When SiH₄(ads) → SiH₃(ads) + H(ads) on acetylacetonate-covered Rh(111) (1.3 ligands/nm²) (1.57 nm² cell, acac: acetylacetonate) is calculated with optB88-vdW//rev-vdW-DF2 (remark: the same calculation in rev-vdW-DF2 missed its lab check on clean surfaces' barriers; a bond is so stretched that an adsorbate may be little more than its pieces; an adsorbed state may be short-lived; the path may rise further; only an estimate, as no saddle converged; further bonds break past the saddle), the Ea of the reverse step, with the products adsorbed apart as the reference is 2.19 eV. When N₂H₄* + Cl* → NH₂NH* + HCl* on Mo(110) predosed to 5.3 Cl per nm² (in-plane cell area 1.12 nm²) is calculated with optB88-vdW//rev-vdW-DF2 (remark: the same calculation in rev-vdW-DF2 missed its lab check on clean surfaces' barriers; an adsorbed state may be short-lived; the layer rearranges into a higher form than its reference, and a lower one may exist), the Ea of the reverse step, with the products adsorbed apart as the reference is 0.51 eV. When the elementary step H₂* → 2H* on Ir(111) with a F precoverage of 7.8 × 10¹⁴ atoms/cm² (in-plane cell area 1.03 nm²) is calculated with optB88-vdW//rev-vdW-DF2 (remark: the same calculation in rev-vdW-DF2 missed its lab check on clean surfaces' barriers), the Ea of the reverse step, with the products adsorbed apart as the reference is 0.29 eV and the ETS relative to the gas-phase reactant is -0.57 eV. We ran RPBE//rev-vdW-DF2 on the reaction N2H4* → NH2NH* + H* on Ru(0001) precovered with 1.9 (EtCp) per nm² (1.59 nm² cell) and found that its Ea of the reverse step, with the products adsorbed apart as the reference is 1.98 eV. We ran optB88-vdW//rev-vdW-DF2 on the reaction ScBr* → Sc* + Br* on Al/Sc-terminated Al3Sc(111) precovered with 12.1 N per nm² (in-plane cell area 1.16 nm²) (remark: the same calculation in rev-vdW-DF2 missed its lab check on clean surfaces' barriers; the surface itself rearranges; the layer rearranges into a higher form than its reference, and a lower one may exist; the layer rearranges into a lower form than its reference; an adsorbed state may be short-lived; the layer has a lower arrangement that the search missed; the barrier may be too high, as the path starts above the reactants' lowest state; the saddle has no imaginary mode on a rigid slab; may include a further rebuilding of the surface) and found that its Ea of the reverse step, with the products adsorbed apart as the reference is 0.71 eV. When the reaction OH* → H* + O* on Co/Si-terminated CoSi(100) precovered with 15.4 Si per nm² (1.17 nm² cell) is calculated with r2SCAN+rVV10//rev-vdW-DF2 (remark: the same calculation in rev-vdW-DF2 missed its lab check on clean surfaces' barriers; the surface itself rearranges; the layer rearranges into a higher form than its reference, and a lower one may exist; the barrier may be too high, as the path starts above the reactants' lowest state; the slab's lower magnetic state isn't used), the Ea of the reverse step, with the products adsorbed apart as the reference is 1.75 eV. When the reaction Al(Cp)* → Al* + (Cp)* on Al-terminated θ-CuAl2(001) precovered with 10.9 Al per nm² (in-plane cell area 1.46 nm²) is calculated with rev-vdW-DF2 (remark: this method missed its lab check on clean surfaces' barriers; an adsorbed state may be short-lived), the Ea of the reverse step, with the products adsorbed apart as the reference is 0.72 eV.